Calculated properties

single O atom inserted into amorphous ZrB2, single periodic cell, energetically preferred site, surrounded by Zr at 2.15, 2.16, 2.16, 2.30, 2.49 Å, static energies without ZPE | r²SCAN (remark: not checked against measurements; a most stable site has a host atom moved to another place, and a lower one may have been missed; a learned potential made the glass) | solution energy E_s per dissolved atom at the energetically preferred site, from O2 gas (spin S = 1) -4.18 eV
single Cl atom inserted into amorphous W36Si14N50, in one cell, at the most stable site, with nearby atoms W 2.54, W 2.75, N 2.77, N 2.85, W 3.18 Å away, without zero-point energy | r²SCAN (remark: not checked against measurements; a site's energy may be too low, if the glass itself settled; a learned potential made the glass) | energy of solution per solute atom at the most favorable site with respect to gas-phase Cl2 -1.64 eV
an extra O atom in amorphous Mo36Si18N46, in one cell, at the most stable site, with nearby atoms Si 1.62, Si 1.64, N 2.56 Å away, without zero-point energy | r²SCAN (remark: not checked against measurements; a most stable site has a host atom moved to another place, and a lower one may have been missed; a learned potential made the glass) | solution energy E_s per dissolved atom at the energetically preferred site, from O2 gas (spin S = 1) -3.60 eV
an extra Cl atom in amorphous W64B20N16, in one cell, at the most stable site, with nearby atoms W 2.40, W 2.47, W 2.48, N 2.72, W 2.77 Å away, without zero-point energy | RPBE on rescaled r2SCAN geometries (remark: not checked against measurements; a most stable site has a host atom moved to another place, and a lower one may have been missed; a learned potential made the glass) | energy of solution per solute atom at the most favorable site with respect to gas-phase Cl2 0.98 eV
single C atom inserted into amorphous Ru80P20, averaged over supercells, no ZPE correction | RPBE on rescaled r2SCAN geometries (remark: not checked against measurements; a learned potential made the glass) | dissolution energy at the most stable site, per atom, with diamond as reference 0.47 eV
an extra C atom in amorphous Ta2N, in one cell, at the most stable site, with nearby atoms Ta 2.15, Ta 2.16, Ta 2.18, Ta 2.22, Ta 2.25, Ta 2.30 Å away, without zero-point energy | PBEsol on rescaled r2SCAN geometries (remark: not checked against measurements; a most stable site has a host atom moved to another place, and a lower one may have been missed; a learned potential made the glass) | dissolution energy at the most stable site, per atom, with diamond as reference -1.74 eV
single Cl atom inserted into amorphous W2N, single periodic cell, energetically preferred site, surrounded by W at 2.33, 2.43, 2.54, 2.54, 2.55 Å, static energies without ZPE | RPBE on rescaled r2SCAN geometries (remark: not checked against measurements; the glass itself settled at a site, which makes this unsure; a cell of the glass isn't fully settled; a most stable site has a host atom moved to another place, and a lower one may have been missed; a learned potential made the glass) | energy of solution per solute atom at the most favorable site with respect to gas-phase Cl2 0.71 eV
single C atom inserted into amorphous Mo2C, averaged over supercells, no ZPE correction | r²SCAN (remark: not checked against measurements; a most stable site has a host atom moved to another place, and a lower one may have been missed; a learned potential made the glass) | dissolution energy at the most stable site, per atom, with diamond as reference -0.32 eV
an extra H atom in amorphous W64B20N16, in one cell, at the most stable site, with nearby atoms W 1.87, W 1.95, W 1.95 Å away, without zero-point energy | PBEsol on rescaled r2SCAN geometries (remark: not checked against measurements; a learned potential made the glass) | energy of solution per solute atom at the most favorable site with respect to gas-phase H2 -0.25 eV
an extra He atom in amorphous Ti42Si8N50, in one cell, at the most stable site, with nearby atoms Ti 2.34, N 2.48, N 2.56, N 2.57, Ti 2.57, N 2.69 Å away, without zero-point energy | r²SCAN (remark: not checked against measurements; a learned potential made the glass) | E_s at the lowest-energy site per atom, relative to gas-phase He 0.48 eV
an extra Cl atom in amorphous Ru37Ta37N26, in one cell, at the most stable site, with nearby atoms Ru 2.43, Ta 2.49, Ta 2.52, Ta 2.86, Ta 3.05, Ta 3.11 Å away, without zero-point energy | PBEsol on rescaled r2SCAN geometries (remark: not checked against measurements; a site's energy may be too low, if the glass itself settled; a most stable site has a host atom moved to another place, and a lower one may have been missed; a learned potential made the glass) | energy of solution per solute atom at the most favorable site with respect to gas-phase Cl2 -0.04 eV
single S atom inserted into amorphous Ti35Al15N50, single cell, lowest-energy site, Ti neighbors at 2.32, 2.43, 2.52 and 2.55 Å, no ZPE | RPBE on rescaled r2SCAN geometries (remark: not checked against measurements; the glass itself settled at a site, which makes this unsure; a site's energy may be too low, if the glass itself settled; a most stable site has a host atom moved to another place, and a lower one may have been missed; a learned potential made the glass) | solution energy E_s per dissolved atom at the energetically preferred site, from S2 gas (spin S = 1) -2.46 eV